At the HISS level, an N dangling bond (backed by two Si) near the interface of nitrided SiO2 on Si(110) (0.2 Å into the Si from interface 2) (remark: one site in one model; the defect moves or rebonds away from this site; the same calculation in HSE06 failed its lab check) shows an E(+1/0) − EV, with EV of Si of 0.67 eV.
According to DFT-HSE06, dangling bond on a silicon atom with two Si and one O nearest neighbors, in the vicinity of the HfSiO₄/Si(001) interface (top interface HfSiO₄/Si(001), no. 1, 0.7 Å on the Si side) (remark: one site in one model; this method failed its lab check) has an E(+1/0) − EV, with EV of Si of 0.36 eV, a trap depth below the Si conduction band, +1/0 transition of 0.76 eV, a Fermi level above the amorphous HfSiO₄ VBM at which charge states +1 and 0 have equal formation energy of 3.13 eV, a depth of the (+1/0) defect level below the conduction band edge of amorphous HfSiO₄ of 2.77 eV, an E(0/-1) − EV, with EV of Si of 1.06 eV and a trap depth below the Si conduction band, 0/-1 transition of 0.07 eV.
According to DFT-HSE06, an O vacancy with added NH near the interface of Si4O5N2 on Si(001) (0.3 Å into the amorphous Si4O5N2 from interface 1) (remark: one site in one model; a metastable level; the passivant doesn't stay bonded at the defect; its rebonding leaves an atom further out short of a bond; this method missed its lab check) has an E(-1/-2) − EV, with EV of Si of 1.06 eV.
According to TASK, N-vacancy defect near the interface between Si₃N₄ and Si(001) (4.3 Å deep in the a-Si₃N₄ layer measured from interface 2, bonded to 3 Si) (remark: one site in one model; the same calculation in HSE06 missed its lab check) has an E(+1/0) − EV, with EV of Si of 0.35 eV.
According to DFT-r2SCAN, an O vacancy near the interface of Hf0.5Zr0.5O2/SiO2 on Si(001) (0.1 Å into the amorphous Hf0.5Zr0.5O2 from interface 3, the second interface of SiO2 with Hf0.5Zr0.5O2, at a site bonded to 1 Si + 1 Zr) (remark: one site in one model; one charge is only metastable; the same calculation in HSE06 missed its lab check) has an E(+1/0) − EV, with EV of Si of -1.29 eV.
According to DFT-HSE06, O-vacancy defect near the interface between HfO₂ and Si(001) (lower Si(001)/a-HfO₂ interface (interface 2), 2.6 Å into the a-HfO₂, site bonded to 3 Hf) (remark: one site in one model; one charge is only metastable; the glass itself may hold the carrier; this method missed its lab check) has an E(+1/0) − EV, with EV of Si of 1.58 eV, a trap depth below the Si conduction band, +1/0 transition of -0.45 eV, a Fermi level above the amorphous HfO₂ VBM at which charge states +1 and 0 have equal formation energy of 4.36 eV and a depth of the (+1/0) defect level below the conduction band edge of amorphous HfO₂ of 1.19 eV.